Calculated properties

According to PBEsol + harmonic transition-state theory on rescaled r²SCAN geometries and vibrations, an extra B atom in amorphous Ta36Si14N50 (mean over cells, no tunneling) (remark: not checked against measurements; the glass itself settled at a site, which makes this unsure; the glass itself settled at a saddle, which makes this unsure; a most stable site has a host atom moved to another place, and a lower one may have been missed; for H in metallic glasses such barriers are mostly above the measured ones; a learned potential made the glass; may be off by several orders of magnitude) has a log₁₀ D (D in m²/s) at 25 °C of -48.7, a log₁₀ D (D in m²/s) at 100 °C of -40.3 and a log₁₀ D (D in m²/s) at 400 °C of -25.3. At the HSE06 level, a defect pair of B substituting for Si and P substituting for Si in HfSiO4 (space group I4_1/amd, #141) (charge -1, spin 1/2, about C1 symmetry, nucleus: Hf with 8 O at 2.11 to 2.27 Å, 3.48 Å from the atom with the most spin) (remark: this charge is never the stable one; the isotropic part lacks core polarization) shows a ¹⁷⁷Hf Fermi contact hyperfine interaction of -6.80 MHz and an axial part (A∥ − A_iso)/2 of the ¹⁷⁷Hf hyperfine tensor of 0.32 MHz. According to binary-encounter-Bethe (BEB) theory on Hartree-Fock orbitals with an ωB97M-V threshold, gaseous BMe2(NiPr2) (name: (diisopropylamino)dimethylborane) (remark: this method missed its lab check) has a maximum total electron-impact ionization cross section of 25.4 Å². According to DD-RSH-CAM, W at an interstitial site in Zn4SeS3 (space group P-43m, #215) (chemically ordered alloy) (remark: a lower state may be missing; spin-orbit coupling matters here, and is left out; less sure for a partly filled d or f shell; this method missed its lab check) has a (3+/2+) triple donor level above the valence band of 1.44 eV, a (3+/2+) triple donor level below the conduction band of 2.27 eV, a (2+/1+) double donor level above the valence band of 2.25 eV, a (2+/1+) double donor level below the conduction band of 1.46 eV, a (1+/1-) transition level above the valence band of 3.28 eV and a (1+/1-) transition level below the conduction band of 0.43 eV. At the ωB97X-D3(BJ) level, the gas-phase ligand exchange TaH2(CH3)Cl2 + AlH3 → TaH3Cl2 + AlH2(CH3) shows a length of the reacting Ta–C bond in the first reactant of 2.12 Å, a Mayer's bond order for the reacting tantalum-carbon bond in the first-listed reactant of 1.11, a Ta partial charge in the first reactant (Hirshfeld scheme) of 0.59 e, a second reactant's reacting Al–H bond length of 1.59 Å, a Mayer bond order of the reacting Al-H bond in the second reactant of 0.95 and a net atomic charge of Al in the second reactant from Hirshfeld analysis of 0.49 e. According to transition-state theory with Eckart tunneling on ωB97M-V//ωB97X-D3(BJ), the gas-phase ligand exchange Pt(MeCp)(CH3)3 + SiH(CH3)3 → PtH(MeCp)(CH3)2 + Si(CH3)4 (remark: not checked against measurements; part of the path wasn't followed, so the barrier may be higher; a far lower saddle may exist; another path may be far faster) has a log10 of the fraction of collisions leading to reaction at 100 °C (high-pressure limit) of -32.3, a log10 of the fraction of collisions leading to reaction at 200 °C (high-pressure limit) of -27.0, a log10 of the fraction of collisions leading to reaction at 300 °C (high-pressure limit) of -23.5 and a log10 of the fraction of collisions leading to reaction at 400 °C (high-pressure limit) of -21.0. At the B3LYP-D4/C-PCM level, the second intermediate in the aqueous cleavage of the Si-N bond of SiF2-NH in the ring SiF2NH(SiH2NH) (a cluster model of silicon nitride) by water (helped by H3PO4) (3 further explicit waters, etchant at 1 mol/L, associative path; at this point: adduct) shows a Si(central)–N(leaving) bond length of 1.717 Å, an internuclear separation R(Si–O) of the new bond of 1.664 Å and an entering group–reaction centre–leaving group bond angle of 123 deg. According to HSE06 on r²SCAN geometries, an O atom (bonded to 4 In at 2.14 to 2.39 Å) in amorphous In-Zn oxide (In:Zn = 5:1) (defect-free, quenched sample 6) (remark: such values missed their lab check; a learned potential made the glass) has a ¹⁷O quadrupole coupling C_Q (eQV_zz/h) of 2.22 MHz. According to r2SCAN, a Ga atom (bonded to 4 O; 3.80 Å from the defect) at interstitial H (charge +1; as a hydroxyl; nearest metals Ga at 2.5 Å, Ga at 2.7 Å, Ga at 2.7 Å, In at 2.7 Å and Ga at 3.3 Å) in amorphous ternary oxide containing indium and gallium in a mole ratio of 1 to 2 (remark: such values missed their lab check; a learned potential made the glass) has a C_Q(⁷¹Ga) of 10.3 MHz and a η (EFG) of 0.75. At the ωB97M-V//ωB97X-D3(BJ) level, the gas-phase complex formed between MoBr4 and CH3CH(CH3)OH before protolysis releases HBr and leaves Mo(CH3CH(CH3)O)Br3 (triplet state) (remark: not checked against measurements) shows a 298 K enthalpy referenced to the isolated reactants of -80.6 kJ mol⁻¹. According to rev-vdW-DF2, SiH3 adsorbed on Si-terminated IrSi(011) (axes b < a < c) precovered with 8.9 CH3 per nm² (A = 1.57 nm²) (remark: this method missed its lab check on clean surfaces; an adsorbed state may be short-lived; the layer has a lower arrangement that the search missed) has a ΔE_ads relative to the clean surface (positive = weaker adsorption) of 0.64 eV. According to DD-PBE0 on HSE06 geometries, a defect pair of the B vacancy and H at an interstitial site in c-BN (charge -1, spin 1/2, about Cs symmetry, nucleus: N with 4 B at 1.56 to 1.58 Å, 2.43 Å from the atom with the most spin, mean of 2 alike) has a ¹⁴N isotropic hyperfine coupling constant of 7.73 MHz, a ¹⁴N dipolar HFCC A_dip (A∥ = A_iso + 2A_dip) of 2.80 MHz, a CQ(¹⁴N) of 0.21 MHz and an atomic spin population (Voronoi partitioning) of 0.043 electrons. At the r2SCAN level, the recoil ejection of O from the surface of Si0.5Ge0.5(100)-(2×1) with one H on each dimer atom, then O added at 6.5 per nm² (θ = 0° kick along the outward normal to O, anchored by 1 O-Ge and 1 O-Si bonds, 1.23 Å below the highest atom, 1.22 nm² cell, 0 K) shows an interatomic distance in the O–Ge bond to the surface before momentum transfer of 1.82 Å, an interatomic distance in the O–Si bond to the surface before momentum transfer of 1.61 Å and a Bader charge on the kicked O atom before the kick of -1.44 e. At the r2SCAN level, Lu on Hf's site next to Ti on Hf's site in monoclinic HfO2 (space group P21/c) (charge -1, atom: Lu with 7 O at 2.14 to 2.33 Å, part of the defect) shows a ground-state Bader charge of Lu of 2.21 e. According to r²SCAN with HSE06 band edges, interstitial Ru in ZrSiO4 (space group I41/amd) (in the growth that favours it most, with chemical potentials relative to the elements of 0 eV for Ru) (remark: a lower state may be missing; not checked against measurements) has an E_form at the VBM (q = +2) of -1.62 eV, an E_form at the VBM (q = +1) of 2.34 eV, an E_form at the VBM (q = 0) of 6.41 eV, an E_form at the VBM (q = -1) of 11.51 eV, an E_form at the VBM (q = -2) of 16.29 eV and an E_form at the VBM (q = -3) of 22.84 eV. According to ωB97M-V/SMD//B3LYP-D4, the reaction of H3O⁺(aq) with the low-k SiOCH model cluster Si(OH)3-CH3 that hydrolyzes the Si–C bond (2 extra explicit H2O, [etchant] = 1 M, dissociative mechanism) (remark: this method missed its lab check; probably too high, as the hydronium must stay beside the bond) has an in vacuo electronic energy contribution to the free energy of activation at 25 °C of 53.2 kJ mol⁻¹, an implicit-solvent correction to the activation free energy at 25 °C of 62.5 kJ mol⁻¹, a zero-point correction to the Gibbs free energy barrier at 25 °C of -0.7 kJ mol⁻¹, a thermal enthalpy contribution to the Gibbs free energy of activation at 25 °C of -0.8 kJ mol⁻¹ and a −TΔ‡S (25 °C) of 49.7 kJ mol⁻¹. According to r²SCAN+rVV10 on rev-vdW-DF2 geometries, an ordered monolayer of the thiol C11H25NS (R-SH → RS* + ½ H2, R = 11-aminoundecyl) on clean iridium (111) surface (grafting density 3.93 molecules/nm², 1 per simulation cell) (remark: not checked against measurements) has a bare-surface work function Φ0 of 5.63 eV. At the HSE06+D3(BJ)//r²SCAN+rVV10 level, a single Ti adatom on monolayer WS2 under 3% of biaxial tension (remark: the same calculation in r2SCAN+rVV10 missed its lab check on metal adatoms) shows an adatom adsorption energy E_ads (gas-phase atom as zero, negative if bound) of -2.068 eV. According to r²SCAN+rVV10//rev-vdW-DF2, SiF3CH3 adsorbed on Si-terminated ZrSi2(021) (axes c < a < b) (remark: the same calculation in rev-vdW-DF2 missed its lab check on binding energies) has a Gibbs adsorption energy within the harmonic approximation at 200 °C and 10 Pa of 0.81 eV, a Gibbs adsorption energy within the harmonic approximation at 300 °C and 10 Pa of 1.03 eV and a Gibbs adsorption energy within the harmonic approximation at 400 °C and 10 Pa of 1.25 eV. At the r²SCAN+rVV10 level, a single Mn adatom at a triangular-microfacet step edge (B step) on the (0001) face of Re (remark: this method missed its lab check on metal adatoms) shows an E_ads at the step foot (vs. free atom, negative = bound) of -3.783 eV. According to rev-vdW-DF2, dissociation of adsorbed SiCl2I2 into SiClI2* and Cl* on Si-terminated Mo5Si3(110) (remark: DFT didn't follow the whole path) has a d(Cl–Si) at the transition state for the bond being cleaved of 2.07 Å, an absolute value of the transition-state imaginary frequency, frozen slab of 19 cm⁻¹, a net charge on the adsorbate at the saddle point (Bader partitioning) of -0.18 e and a ΔZPE‡ (forward) of -0.01 eV. According to r²SCAN+rVV10, initially bare Au(111), after adsorbing 4.6 O per nm² (0.87 nm² cell) (remark: a rebuilt layer, which a real surface needn't reach; this method missed its lab check on level shifts) has a work function of 5.84 eV and a work function change relative to the unmodified surface of 0.57 eV. At the rev-vdW-DF2 level, the boron atom adsorbed on the (111) surface of molybdenum (1.9 B/nm², most stable site) shows a B z-coordinate relative to the top atoms of the clean slab (positive towards vacuum) of 0.40 Å, a r(B–nearest Mo) of 2.11 Å and a partial charge on B from Bader analysis of -0.74 e. According to LAK on r²SCAN geometries, an In atom (neighbours O at 2.05, 2.22, 2.24, 2.38 and 2.42 Å; H at 1.80 Å; nearest metal Zn at 2.86 Å; 1.8 Å from the defect) at interstitial H (charge -1; as H on metal; nearest metals In at 1.8 Å, Ga at 2.4 Å, Ga at 2.9 Å, In at 2.9 Å and Zn at 3.0 Å) in In-Ga-Zn oxide (amorphous, 3:2:1 metal atomic ratio) (remark: such values missed their lab check, which had only other elements; a learned potential made the glass; usually not the lowest form at this charge) has a ¹¹⁵In NMR quadrupolar coupling parameter C_Q of -442 MHz and a η (EFG) of 0.41.